rhombohedral Ni2Cu5 [#166]; DFT-r2SCAN; density of states within about 0.2 eV of the Fermi level 0.622 states/eV per atom; spin polarisation near the Fermi level -52.33 %; largest spin moment on one atom 0.632 μB
monoclinic MnCrSi2 [#4]; DFT-PBEsol; density of states within about 0.2 eV of the Fermi level 0.917 states/eV per atom; spin polarisation near the Fermi level 4.64 %; largest spin moment on one atom 0.916 μB
hexagonal Sc3CoGa3Ge2 [#189]; MS-B86bl; computed band gap 0.0 eV
MoAl12 [Im-3]; EAM (force field); volume 18 Å³/atom
rhombohedral ScAuTe2 [#166]; MS0; density of states within about 0.2 eV of the Fermi level 0.146 states/eV per atom
trigonal BaTaCoO6 [#149], UUD spin structure; DFT-r2SCAN; net moment 0.1 μB/atom
orthorhombic ordered GaP0.2As0.8 [#44], +3% biaxial strain parallel to (001); DFT-PBEsol; energy relative to the unstrained cell 13.44 meV/atom; mean in-plane stress, positive in tension 3.212 GPa
tetragonal RbCuMnTe2 [#119]; MS-PBEl (remark: doubtful: it includes the strain energy of another functional's geometry); energy of formation -0.6 eV/atom
Ca3PbSe4 [I4/mmm]; DFT-HSE06; energy relative to the P4/mmm order -0.224 meV/atom
hexagonal Co2Au2CuSb [#187]; AM05; net moment 0.3 μB/atom
trigonal Cd3Zn3Se5Te [#156], +1.6% biaxial strain parallel to (0001); PET-MAD-S 1.6 (machine-learned potential); volume 27 Å³/atom
Ba2Pd2TeSeO12 [C2]; DFT-HSE06; density 5.592 g/cm³; mean distance to the nearest neighbour 1.960 Å; lattice constant a 12.71 Å; lattice constant b 8.860 Å; lattice constant c 5.104 Å; β of the conventional cell 113.7 °